Computed values

- chlorinated (-111) surface of monoclinic HfO<sub>2</sub> carrying 2.3 terminal (singly bonded) and 6.9 bridging Cl per nm², F atom (bonded to 2 Hf of the surface) of reacted HF (split into F (on Hf) and H (on Cl)), adsorbed at an areal density of 0.76/nm²: PBEsol ΔSCF on r2SCAN+rVV10 geometries (remark: not checked against measurements; other products may be lower) F 1s core-level shift (CLS) from the line of F bound to H in gas-phase HF -3.19 eV